At the Eliashberg theory (on r2SCAN's linear response, with PBEsol's spin-orbit correction) level, Hf2TiN3 (space group #139) shows a Sommerfeld coefficient γ (r2SCAN, SOC-corrected where applicable) of 9.83 mJ/(mol K²), an anisotropic Eliashberg Tc (r2SCAN, with any spin-orbit correction) of 17.4 K, an electron-phonon coupling constant of 1.05, a Tc (iso. Eliashberg, r2SCAN, incl. any SOC correction) of 13.5 K, a r2SCAN Fermi-surface spread of the superconducting gap Δk, including any spin-orbit correction of 107 % and a clean-limit London penetration depth (r2SCAN, with any spin-orbit correction) of 41 nm. According to r2SCAN, Tl2CuCdScTe4 (space group #12) has a volume per atom of 30.6 Å^3/atom. According to r2SCAN+rVV10, K2ZnTe2 (space group #72) has a modulus of rigidity (G) of 9 GPa and a Young's modulus of elasticity of 24 GPa. According to HSE06, ThSnNSeI (space group P4/nmm) has a total magnetic moment per atom of 0.00 Bohr magnetons per atom.